At the PET-OMAD-S (machine-learned potential) level, rhombohedral Zn3In2O6 (space group R3m) shows an atomic volume of 12.7 Å³ per atom.
According to DFT-r2SCAN, PdAl4Si (space group I41/amd) has a DOS within ~0.4 eV of EF of 0.250 states/eV per atom.